First-principles data

Q: What does PBEsol give for Ge3Nb14N12 (P-6m2)?
A: The volume is 11.5 Å³/atom.

Q: What does r2SCAN, against HSE06's band edges give for O vacancy in geikielite (MgTiO3) (R-3)?
A: The O vacancy's donor level below the conduction-band bottom is 1.21 eV and the defect's deepest level, from the nearer band edge is 1.71 eV.

Task: estimate the r2SCAN+rVV10 result for PbBi2CdMn4Al2O16 (Pm).
Answer: volume 11.9 Å³/atom

Task: estimate the r2SCAN result for RhPtGe2 (P2_1/m).
Answer: energy of formation -0.57 eV/atom

Q: What does r2SCAN give for LiTa3N4(10-14) surface (P-3m1)?
A: The work function is 3.55 eV.

Q: What does r2SCAN give for Mn4CoGe3 (P-31m)?
A: The bulk modulus is 113 GPa.

Task: estimate the r2SCAN+rVV10 result for a (110)-oriented surface of PbS2 (lead disulfide) (I4/mcm).
Answer: surface energy 0.49 J/m2

Task: estimate the r2SCAN result for Sc2Co2In (P4/mbm).
Answer: calculated band gap 0.00 eV

Task: estimate the r2SCAN+rVV10 result for Ba3In2As4 (C2/c).
Answer: net moment 0.00 μB/atom

Q: What does r2SCAN give for Ti9Ta3Sn6C8 (Pm)?
A: The mean surface energy of the equilibrium shape is 1.03 J/m², the share of the equilibrium shape on its main form of face is 57 %, the flatness of the equilibrium shape is 2.43, the elongation of the equilibrium shape is 1, the sphericity of the equilibrium shape is 0.75 and the formation energy of a 5 nm particle is -0.605 eV per atom.

Task: estimate the r2SCAN result for Zr24IrO47 (P1).
Answer: shear modulus 89 GPa and Young's modulus 230 GPa

Q: What does r2SCAN+D4 give for TaS5(012) surface (P2_1/m)?
A: The surface energy is 0.12 J/m2.

Q: What does r2SCAN give for Sc2Al2Si3 (R-3m)?
A: The density is 2.83 g/cm³, the energy above competing phases is 126 meV/atom, the cohesive energy is 4.58 eV/atom and the states at Fermi level is 0.20 per eV per atom.

Task: estimate the r2SCAN result for Ca2Ni2O5 (Pbam).
Answer: density 4.66 g/cm³, energy above competing phases 78 meV/atom, cohesive energy 5.06 eV/atom and states at Fermi level 0.13 per eV per atom

Q: What does r2SCAN give for the (111) surface of TiTa6WP8 (Cmm2)?
A: The surface energy is 2.31 J/m2.

Q: What does r2SCAN+U give for La2CoSnO6 (P2_1/c)?
A: The net moment is 0.00 μB/atom.